Crystal; Symmetry; Theory; Result
LuFe2ScO6; P3; DFT (r2SCAN); "thermal-conductivity-weighted median phonon mean free path at 300 K from r2SCAN BTE calculations 105.6 nm; four-phonon scattering fraction for heat-carrying modes at 300 K from the Boltzmann transport equation with r2SCAN 3.9 %"
CsPrMnTe3; Cmcm; r2SCAN+rVV10; "thermal-conductivity-weighted median phonon mean free path at 300 K from r2SCAN BTE calculations 11.2 nm; four-phonon scattering fraction for heat-carrying modes at 300 K from the Boltzmann transport equation with r2SCAN 13.5 %"
Na4GaAl2Si3O12Br; Cc, no. 9; DFT (r2SCAN); "thermal-conductivity-weighted median phonon mean free path at 300 K from r2SCAN BTE calculations 85.0 nm; four-phonon scattering fraction for heat-carrying modes at 300 K from the Boltzmann transport equation with r2SCAN 19.0 %"
Ca2B6O11; P21/c, no. 14; DFT (r2SCAN); "thermal-conductivity-weighted median phonon mean free path at 300 K from r2SCAN BTE calculations 41.4 nm; four-phonon scattering fraction for heat-carrying modes at 300 K from the Boltzmann transport equation with r2SCAN 6.1 %"
zircon GdVO4; -; DFT (r2SCAN); "thermal-conductivity-weighted median phonon mean free path at 300 K from r2SCAN BTE calculations 38.3 nm; four-phonon scattering fraction for heat-carrying modes at 300 K from the Boltzmann transport equation with r2SCAN 6.4 %"
ScP5O14; Pnma, no. 62; DFT (r2SCAN); "thermal-conductivity-weighted median phonon mean free path at 300 K from r2SCAN BTE calculations 8.7 nm; isotopically pure average lattice thermal conductivity at 300 K (r2SCAN, BTE) 2.11 W/m·K; four-phonon scattering fraction for heat-carrying modes at 300 K from the Boltzmann transport equation with r2SCAN 13.4 %"
In2AlBi3; I-4m2, no. 119; r2SCAN+rVV10; "thermal-conductivity-weighted median phonon mean free path at 300 K from r2SCAN BTE calculations 105.3 nm; Γ_4ph/Γ_total of heat-carrying phonons (r2SCAN+vdW, 300 K) 41.8 %"
IrF4; Fdd2, no. 43; DFT (r2SCAN); "thermal-conductivity-weighted median phonon mean free path at 300 K from r2SCAN BTE calculations 40.6 nm; four-phonon scattering fraction for heat-carrying modes at 300 K from the Boltzmann transport equation with r2SCAN 12.2 %"
Hf7B6CN2; Cmmm, no. 65; DFT (r2SCAN); "thermal-conductivity-weighted median phonon mean free path at 300 K from r2SCAN BTE calculations 68.8 nm; four-phonon scattering fraction for heat-carrying modes at 300 K from the Boltzmann transport equation with r2SCAN 9.5 %"
Mg2VO3; P-3m1, no. 164; DFT (r2SCAN); "thermal-conductivity-weighted median phonon mean free path at 300 K from r2SCAN BTE calculations 26.6 nm; four-phonon scattering fraction for heat-carrying modes at 300 K from the Boltzmann transport equation with r2SCAN 7.0 %"
Sn5Se7; C2/m, no. 12; DFT (r2SCAN); "thermal-conductivity-weighted median phonon mean free path at 300 K from r2SCAN BTE calculations 5.8 nm; four-phonon scattering fraction for heat-carrying modes at 300 K from the Boltzmann transport equation with r2SCAN 10.8 %; relative increase in r²SCAN κ_lat at T = 300 K on removing phonon-isotope scattering 0.6 %"
TaBr4Cl; P-1, no. 2; r2SCAN+rVV10; "thermal-conductivity-weighted median phonon mean free path at 300 K from r2SCAN BTE calculations 7.5 nm; four-phonon scattering fraction for heat-carrying modes at 300 K from the Boltzmann transport equation with r2SCAN 18.6 %"
Y4C7; P21/c, no. 14; DFT (r2SCAN); "thermal-conductivity-weighted median phonon mean free path at 300 K from r2SCAN BTE calculations 41.6 nm; four-phonon scattering fraction for heat-carrying modes at 300 K from the Boltzmann transport equation with r2SCAN 6.0 %"
Ba2MnTe3; Pnma, no. 62; DFT (r2SCAN); "thermal-conductivity-weighted median phonon mean free path at 300 K from r2SCAN BTE calculations 17.1 nm; four-phonon scattering fraction for heat-carrying modes at 300 K from the Boltzmann transport equation with r2SCAN 9.5 %; ratio of polycrystalline to single-crystal lattice thermal conductivity for 50 nm grains at 300 K in r2SCAN 71.6 %"
RaGe6N8; Imm2, no. 44; DFT (r2SCAN); "thermal-conductivity-weighted median phonon mean free path at 300 K from r2SCAN BTE calculations 31.3 nm; isotopically pure average lattice thermal conductivity at 300 K (r2SCAN, BTE) 11.07 W/m·K; four-phonon scattering fraction for heat-carrying modes at 300 K from the Boltzmann transport equation with r2SCAN 9.1 %"
PdS; P42/mmc, no. 131; DFT (r2SCAN); "thermal-conductivity-weighted median phonon mean free path at 300 K from r2SCAN BTE calculations 130.6 nm; four-phonon scattering fraction for heat-carrying modes at 300 K from the Boltzmann transport equation with r2SCAN 12.1 %"